- YLuN2 in P-3m1, No. 164, +1.2% biaxial strain in the (0001) plane: HSE εzz (z normal to the (0001) plane) -0.528 %